Relaxed structures from a DFT study of Mn on Si's site at the perfect screw dislocation in Si (Fd-3m)

They can include metastable forms and reference structures, such as a clean host or a free molecule. Learned potentials proposed many of the starting structures, and made any amorphous part.

The defect in the dipole's cell (MnSi575, net moment 3 μB), relaxed in r2SCAN:
576
Lattice="20.3435 -18.8596 1.9249 19.8426 18.8596 -1.9245 0 0 15.3992" pbc="T T T"
Si 28.893 9.811 -0.954
Si 13.282 8.972 -0.697
Si 26.663 9.06 -0.734
Si 13.279 6.615 -0.629
Si 15.503 9.775 -0.553
Si 24.412 13.006 -0.573
Si 17.765 5.877 -0.463
Si 24.446 5.918 -0.534
Si 19.984 6.682 -0.452
Si 19.974 9.039 -0.493
Si 22.197 9.842 -0.535
Si 15.501 12.133 -0.519
Si 22.189 12.201 -0.482
Si 17.72 12.934 -0.442
Si 17.793 3.522 -0.323
Si 17.695 15.29 -0.308
Si 19.907 16.104 -0.287
Si 13.57 -0.452 0.047
Si 15.735 0.364 -0.032
Si 39.041 0.386 0.014
Si 19.837 18.456 -0.039
Si 5.592 0.441 0.083
Si 32.317 0.368 0.099
Si 24.648 -3.507 0.388
Si 13.503 -2.811 0.359
Si 5.486 2.787 0.36
Si 34.543 3.499 0.413
Si 26.872 -2.704 0.53
Si 28.939 0.419 0.477
Si 11.318 -3.702 0.644
Si 32.325 2.707 0.573
Si 7.718 3.511 0.607
Si 11.307 -6.021 0.72
Si 7.712 5.887 0.7
Si 29.15 -6.648 0.825
Si 30.022 6.661 0.848
Si 30.023 9.022 0.922
Si 9.055 -6.689 1.045
Si 9.927 6.659 1.044
Si 9.926 9.025 0.961
Si 27.781 5.952 1.148
Si 31.355 -5.844 1.153
Si 31.332 -3.444 1.215
Si 27.781 3.614 1.216
Si 12.158 9.781 1.176
Si 25.549 9.844 1.235
Si 12.204 2.679 1.347
Si 14.41 5.845 1.34
Si 25.545 12.21 1.301
Si 6.761 -2.665 1.38
Si 16.633 6.646 1.437
Si 23.328 6.703 1.4
Si 16.626 9.003 1.388
Si 23.32 9.061 1.372
Si 18.847 9.806 1.431
Si 14.378 12.918 1.393
Si 4.543 -3.489 1.503
Si 33.578 -2.787 1.536
Si 25.58 2.775 1.52
Si 14.426 3.487 1.488
Si 21.107 5.902 1.479
Si 18.838 12.162 1.476
Si 21.056 12.967 1.467
Si 10.284 -0.549 1.604
Si 18.918 2.736 1.634
Si 21.131 3.545 1.609
Si 21.026 15.321 1.609
Si 25.542 0.419 1.824
Si 23.364 -0.387 1.904
Si 33.521 -0.446 1.904
Si 2.188 0.415 1.91
Si 12.404 0.354 1.881
Si 18.991 0.385 1.897
Si 16.783 -0.43 1.95
Si 6.673 -0.34 2.03
Si 35.73 0.372 1.95
Si 19.154 -16.122 2.188
Si 21.367 -15.307 2.206
Si 21.281 -3.539 2.203
Si 16.832 -2.784 2.182
Si 23.493 -2.727 2.248
Si 21.348 -12.951 2.334
Si 19.092 -6.697 2.336
Si 21.311 -5.892 2.345
Si 14.619 -3.589 2.289
Si 35.667 2.716 2.285
Si 4.36 3.574 2.286
Si 16.89 -12.21 2.379
Si 23.567 -12.147 2.408
Si 16.881 -9.853 2.426
Si 23.568 -9.789 2.438
Si 19.102 -9.052 2.381
Si 14.632 -5.944 2.42
Si 14.668 -13.004 2.475
Si 25.794 -6.625 2.509
Si 10.153 -2.773 2.512
Si 12.415 -9.093 2.625
Si 25.788 -8.981 2.574
Si 12.417 -6.743 2.631
Si 28.047 -3.491 2.574
Si 31.161 3.512 2.595
Si 28.031 -5.859 2.696
Si 8.813 2.868 2.654
Si 31.157 5.87 2.714
Si 8.707 0.562 2.932
Si 28.803 0.58 2.929
Si 28.895 9.825 2.9
Si 7.934 -5.868 3.037
Si 11.059 5.852 3.038
Si 32.501 -6.719 3.083
Si 28.912 2.889 3.106
Si 26.67 6.694 3.134
Si 13.277 9.001 3.15
Si 26.668 9.057 3.132
Si 7.944 -3.499 3.156
Si 30.256 -2.751 3.202
Si 11.062 3.485 3.18
Si 13.284 6.638 3.22
Si 24.444 5.924 3.32
Si 15.504 9.782 3.296
Si 22.193 9.836 3.312
Si 15.497 12.139 3.329
Si 24.408 12.996 3.266
Si 24.463 3.569 3.442
Si 17.758 5.87 3.385
Si 19.979 6.676 3.394
Si 19.971 9.033 3.355
Si 22.186 12.194 3.365
Si 17.716 12.94 3.409
Si 34.708 -3.586 3.451
Si 3.392 -2.72 3.486
Si 15.565 2.7 3.471
Si 17.782 3.513 3.521
Si 17.692 15.296 3.546
Si 36.922 -2.782 3.559
Si 22.25 2.765 3.553
Si 19.904 16.106 3.569
Si 26.755 -0.343 3.737
Si 3.236 -0.38 3.825
Si 20.106 -0.402 3.847
Si 36.889 -0.43 3.818
Si 15.606 0.357 3.825
Si 22.299 0.414 3.812
Si 19.836 18.456 3.846
Si 13.381 -0.458 3.929
Si 5.402 0.435 3.901
Si 32.511 0.368 3.918
Si 39.09 0.386 3.854
Si 22.493 -16.095 4.104
Si 17.952 -3.567 4.122
Si 20.163 -2.754 4.098
Si 18.04 -15.338 4.151
Si 24.637 -3.489 4.236
Si 13.49 -2.803 4.207
Si 30.399 -0.553 4.183
Si 5.471 2.794 4.211
Si 18.013 -12.982 4.283
Si 24.688 -12.932 4.335
Si 20.232 -12.177 4.27
Si 20.224 -9.82 4.309
Si 22.446 -9.016 4.349
Si 15.757 -6.722 4.333
Si 22.44 -6.658 4.295
Si 17.975 -5.922 4.255
Si 34.527 3.496 4.269
Si 13.546 -12.23 4.446
Si 15.761 -9.078 4.367
Si 24.662 -5.851 4.389
Si 26.857 -2.672 4.354
Si 32.306 2.694 4.419
Si 26.911 -12.15 4.504
Si 13.543 -9.879 4.506
Si 26.912 -9.795 4.515
Si 11.258 -3.526 4.458
Si 7.657 3.684 4.494
Si 11.266 -5.902 4.556
Si 7.67 6.003 4.567
Si 29.149 -6.686 4.684
Si 30.019 6.665 4.7
Si 29.141 -9.043 4.759
Si 9.93 9.023 4.815
Si 30.021 9.025 4.771
Si 9.05 -6.67 4.902
Si 9.922 6.665 4.891
Si 31.401 -6.018 5.005
Si 27.798 5.906 5.033
Si 31.413 -3.698 5.067
Si 27.798 3.543 5.126
Si 12.162 9.766 5.055
Si 25.535 9.862 5.08
Si 6.769 -2.697 5.202
Si 12.214 2.651 5.226
Si 14.408 5.838 5.189
Si 16.625 9.002 5.237
Si 23.315 9.063 5.222
Si 25.532 12.218 5.151
Si 4.547 -3.506 5.342
Si 14.434 3.474 5.343
Si 21.1 5.905 5.327
Si 16.633 6.642 5.288
Si 23.319 6.706 5.25
Si 18.849 9.805 5.281
Si 18.84 12.164 5.326
Si 14.382 12.911 5.253
Si 21.061 12.97 5.316
Si 33.595 -2.81 5.386
Si 25.575 2.789 5.376
Si 8.686 0.531 5.455
Si 18.909 2.737 5.479
Si 21.122 3.551 5.456
Si 21.033 15.327 5.458
Si 33.666 -0.455 5.741
Si 6.565 -0.373 5.737
Si 18.971 0.385 5.721
Si 25.655 0.442 5.657
Si 16.78 -0.433 5.753
Si 23.441 -0.374 5.753
Si 2.197 0.413 5.815
Si 35.83 0.362 5.796
Si 12.302 0.325 5.876
Si 19.17 -16.123 6.036
Si 16.825 -2.783 6.023
Si 21.38 -15.314 6.054
Si 14.615 -3.592 6.134
Si 21.286 -3.531 6.057
Si 23.5 -2.717 6.104
Si 35.679 2.704 6.123
Si 4.358 3.572 6.143
Si 21.356 -12.958 6.184
Si 16.888 -12.208 6.232
Si 19.102 -9.049 6.234
Si 19.093 -6.693 6.19
Si 21.313 -5.887 6.197
Si 14.667 -13.008 6.334
Si 23.575 -12.155 6.258
Si 16.881 -9.851 6.279
Si 23.566 -9.799 6.288
Si 14.633 -5.946 6.261
Si 12.409 -9.083 6.449
Si 25.793 -9.018 6.417
Si 12.409 -6.728 6.434
Si 25.785 -6.656 6.352
Si 28.005 -3.51 6.392
Si 8.82 2.755 6.362
Si 31.124 3.488 6.45
Si 28.01 -5.875 6.537
Si 10.163 -2.883 6.505
Si 31.138 5.856 6.562
Si 30.361 -0.59 6.675
Si 28.891 9.819 6.75
Si 10.266 -0.577 6.781
Si 7.918 -5.865 6.895
Si 30.254 -2.9 6.909
Si 11.042 5.847 6.883
Si 32.51 -6.745 6.984
Si 7.915 -3.499 7.035
Si 11.029 3.479 7.003
Si 26.65 6.735 6.96
Si 13.283 8.969 7.007
Si 26.655 9.08 6.969
Si 28.905 2.774 7.051
Si 13.279 6.613 7.072
Si 15.503 9.774 7.149
Si 24.414 13.002 7.126
Si 17.765 5.877 7.238
Si 24.438 5.929 7.167
Si 19.986 6.681 7.249
Si 19.975 9.038 7.207
Si 22.198 9.841 7.165
Si 15.499 12.133 7.185
Si 22.189 12.2 7.218
Si 34.71 -3.594 7.308
Si 3.409 -2.723 7.331
Si 15.583 2.709 7.331
Si 24.448 3.575 7.295
Si 17.718 12.935 7.262
Si 36.918 -2.785 7.418
Si 22.237 2.768 7.399
Si 17.796 3.523 7.378
Si 17.691 15.291 7.399
Si 19.903 16.104 7.419
Si 32.385 0.316 7.604
Si 22.274 0.415 7.629
Si 13.573 -0.45 7.748
Si 3.362 -0.38 7.693
Si 20.073 -0.402 7.681
Si 26.637 -0.379 7.682
Si 36.873 -0.437 7.705
Si 15.739 0.366 7.669
Si 39.06 0.384 7.724
Si 19.826 18.454 7.682
Si 5.589 0.439 7.787
Si 20.152 -2.753 7.945
Si 28.746 0.55 7.915
Si 22.49 -16.093 7.968
Si 18.045 -15.338 7.994
Si 17.942 -3.563 7.97
Si 18.016 -12.984 8.13
Si 20.234 -12.179 8.116
Si 22.436 -6.665 8.145
Si 17.966 -5.92 8.105
Si 24.636 -3.508 8.084
Si 13.505 -2.809 8.059
Si 5.484 2.784 8.062
Si 34.523 3.471 8.1
Si 24.69 -12.932 8.195
Si 20.224 -9.824 8.157
Si 15.754 -9.079 8.218
Si 22.444 -9.021 8.196
Si 15.747 -6.722 8.184
Si 24.657 -5.866 8.235
Si 26.854 -2.702 8.217
Si 32.304 2.646 8.226
Si 13.527 -12.226 8.295
Si 11.319 -3.699 8.345
Si 7.717 3.509 8.309
Si 26.905 -12.132 8.403
Si 13.526 -9.862 8.353
Si 26.907 -9.783 8.393
Si 11.307 -6.018 8.421
Si 7.71 5.884 8.402
Si 29.143 -6.68 8.528
Si 29.143 -9.041 8.611
Si 30.016 6.671 8.552
Si 30.023 9.03 8.624
Si 9.055 -6.683 8.747
Si 9.925 6.653 8.747
Si 9.924 9.017 8.667
Si 31.368 -5.937 8.858
Si 31.363 -3.58 8.921
Si 27.753 3.685 8.935
Si 27.764 6.003 8.866
Si 12.159 9.765 8.89
Si 25.548 9.847 8.945
Si 12.205 2.68 9.048
Si 14.41 5.847 9.044
Si 25.546 12.212 9.005
Si 6.761 -2.667 9.081
Si 16.634 6.646 9.138
Si 23.327 6.706 9.107
Si 16.626 9.003 9.089
Si 23.32 9.063 9.075
Si 18.848 9.805 9.133
Si 14.373 12.917 9.099
Si 4.543 -3.493 9.203
Si 33.576 -2.809 9.23
Si 25.568 2.793 9.22
Si 14.426 3.489 9.19
Si 21.107 5.903 9.183
Si 18.837 12.161 9.178
Si 21.056 12.966 9.168
Si 10.285 -0.548 9.303
Si 18.92 2.736 9.338
Si 21.133 3.546 9.317
Si 21.025 15.32 9.311
Si 33.47 -0.465 9.544
Si 25.486 0.435 9.524
Si 23.326 -0.382 9.607
Si 2.18 0.413 9.623
Si 12.406 0.356 9.582
Si 18.994 0.386 9.607
Si 35.69 0.353 9.63
Si 16.785 -0.429 9.655
Si 6.673 -0.341 9.731
Si 19.158 -16.123 9.89
Si 21.369 -15.308 9.908
Si 21.276 -3.54 9.902
Si 16.833 -2.782 9.884
Si 23.485 -2.723 9.944
Si 21.348 -12.953 10.036
Si 19.089 -6.7 10.037
Si 21.307 -5.894 10.045
Si 14.621 -3.587 9.99
Si 35.653 2.699 9.974
Si 4.358 3.573 9.988
Si 16.883 -12.22 10.077
Si 23.565 -12.151 10.108
Si 16.876 -9.861 10.126
Si 23.564 -9.794 10.138
Si 19.098 -9.057 10.081
Si 14.633 -5.942 10.12
Si 14.659 -13.025 10.17
Si 25.784 -6.637 10.205
Si 10.154 -2.772 10.213
Si 12.415 -9.088 10.326
Si 25.782 -8.99 10.273
Si 12.418 -6.74 10.332
Si 28.022 -3.515 10.252
Si 31.156 3.479 10.264
Si 28.018 -5.876 10.388
Si 28.784 0.554 10.383
Si 8.813 2.868 10.355
Si 31.155 5.844 10.4
Si 8.709 0.562 10.632
Si 28.895 9.826 10.604
Si 7.934 -5.867 10.739
Si 11.059 5.852 10.741
Si 32.502 -6.743 10.806
Si 30.245 -2.834 10.823
Si 28.913 2.846 10.761
Si 26.668 9.063 10.848
Si 7.946 -3.497 10.857
Si 11.061 3.485 10.881
Si 13.284 6.638 10.928
Si 26.672 6.702 10.86
Si 13.276 9.001 10.863
Si 24.447 5.926 11.028
Si 15.503 9.783 10.998
Si 22.193 9.836 11.015
Si 15.495 12.139 11.032
Si 24.409 12.996 10.969
Si 17.758 5.869 11.086
Si 19.979 6.676 11.097
Si 19.972 9.033 11.056
Si 22.187 12.193 11.066
Si 17.714 12.941 11.11
Si 34.693 -3.585 11.16
Si 3.392 -2.722 11.187
Si 15.566 2.7 11.173
Si 17.783 3.513 11.224
Si 24.47 3.57 11.154
Si 17.686 15.298 11.247
Si 36.906 -2.783 11.265
Si 22.257 2.765 11.262
Si 19.899 16.107 11.269
Si 26.778 -0.333 11.374
Si 3.238 -0.381 11.529
Si 36.815 -0.433 11.535
Si 15.608 0.357 11.529
Si 22.311 0.415 11.536
Si 19.823 18.457 11.542
Si 30.293 -0.639 11.647
Si 13.382 -0.458 11.63
Si 20.115 -0.401 11.561
Si 32.416 0.324 11.572
Si 5.403 0.436 11.603
Si 39.039 0.38 11.566
Si 22.491 -16.096 11.808
Si 18.028 -15.347 11.846
Si 17.954 -3.568 11.824
Si 20.166 -2.753 11.801
Si 24.639 -3.484 11.925
Si 13.49 -2.802 11.908
Si 5.472 2.795 11.912
Si 18.007 -12.99 11.981
Si 24.687 -12.933 12.036
Si 20.227 -12.181 11.97
Si 20.222 -9.823 12.008
Si 22.445 -9.017 12.048
Si 15.757 -6.726 12.033
Si 22.44 -6.657 11.994
Si 17.975 -5.923 11.956
Si 26.855 -2.656 12.029
Si 34.512 3.478 11.958
Si 13.54 -12.241 12.139
Si 15.759 -9.083 12.066
Si 24.663 -5.847 12.085
Si 32.293 2.661 12.096
Si 26.91 -12.15 12.205
Si 13.541 -9.888 12.204
Si 26.91 -9.795 12.215
Si 11.258 -3.525 12.159
Si 7.657 3.686 12.195
Si 11.266 -5.9 12.256
Si 7.67 6.006 12.267
Si 29.142 -6.683 12.383
Si 30.027 6.646 12.392
Si 29.137 -9.041 12.46
Si 9.929 9.031 12.516
Si 30.023 9.011 12.467
Si 9.051 -6.669 12.605
Si 9.922 6.671 12.592
Si 31.387 -6.005 12.713
Si 27.821 5.855 12.734
Si 31.367 -3.678 12.763
Si 27.843 3.468 12.828
Si 12.156 9.787 12.763
Si 25.535 9.865 12.79
Si 6.77 -2.697 12.902
Si 12.214 2.65 12.926
Si 14.409 5.835 12.891
Si 16.626 9.001 12.937
Si 23.316 9.062 12.924
Si 25.533 12.22 12.857
Si 4.549 -3.506 13.042
Si 14.434 3.471 13.044
Si 21.101 5.904 13.03
Si 16.632 6.642 12.988
Si 23.32 6.704 12.955
Si 18.849 9.806 12.98
Si 18.841 12.163 13.023
Si 14.378 12.917 12.953
Si 21.062 12.971 13.015
Si 33.557 -2.816 13.092
Si 25.602 2.774 13.079
Si 8.688 0.532 13.154
Si 18.912 2.736 13.182
Si 21.125 3.549 13.16
Si 21.036 15.328 13.154
Si 6.569 -0.373 13.436
Si 18.974 0.385 13.429
Si 25.748 0.433 13.36
Si 33.495 -0.469 13.48
Si 16.783 -0.434 13.456
Si 23.504 -0.373 13.463
Si 2.189 0.414 13.512
Si 35.71 0.351 13.522
Si 12.3 0.324 13.576
Si 19.156 -16.127 13.736
Si 16.826 -2.784 13.724
Si 21.371 -15.316 13.754
Si 14.615 -3.594 13.834
Si 21.296 -3.528 13.758
Si 23.516 -2.717 13.804
Si 35.654 2.701 13.825
Si 4.357 3.576 13.842
Si 21.354 -12.958 13.883
Si 16.881 -12.215 13.929
Si 19.1 -9.051 13.933
Si 19.095 -6.694 13.89
Si 21.316 -5.886 13.897
Si 14.659 -13.021 14.027
Si 23.574 -12.152 13.958
Si 16.878 -9.857 13.977
Si 23.57 -9.793 13.987
Si 25.796 -6.637 14.049
Si 14.632 -5.948 13.96
Si 12.409 -9.09 14.147
Si 25.798 -9.004 14.116
Si 12.409 -6.732 14.133
Si 28.009 -3.459 14.072
Mn 30.406 -0.315 14.144
Si 8.821 2.755 14.061
Si 31.157 3.473 14.149
Si 28.023 -5.838 14.233
Si 10.163 -2.883 14.205
Si 31.146 5.846 14.258
Si 10.266 -0.577 14.481
Si 7.918 -5.864 14.596
Si 30.228 -2.715 14.556
Si 11.042 5.848 14.582
Si 32.497 -6.715 14.694
Si 7.915 -3.498 14.735
Si 28.984 2.646 14.745
Si 11.03 3.48 14.702
Si 26.665 6.707 14.652
Si 34.697 -3.588 15.007
Si 3.411 -2.721 15.028
Si 15.582 2.706 15.029
Si 24.463 3.562 14.992
Si 36.909 -2.783 15.118
Si 22.248 2.763 15.099
Si 22.306 0.41 15.327
Si 3.366 -0.377 15.384
Si 20.093 -0.403 15.38
Si 26.772 -0.381 15.41
Si 36.844 -0.433 15.395
Si 20.159 -2.753 15.644
Si 22.488 -16.091 15.666
Si 18.029 -15.347 15.693
Si 17.946 -3.563 15.669
Si 18.008 -12.989 15.828
Si 20.229 -12.183 15.815
Si 22.441 -6.664 15.844
Si 17.968 -5.919 15.804
Si 24.692 -12.927 15.894
Si 20.224 -9.826 15.855
Si 15.754 -9.08 15.917
Si 22.445 -9.02 15.896
Si 15.748 -6.723 15.883
Si 24.664 -5.863 15.935
Si 13.532 -12.229 15.992
Si 26.907 -12.122 16.102
Si 13.527 -9.865 16.051
Si 26.913 -9.769 16.091
Si 29.148 -9.018 16.309
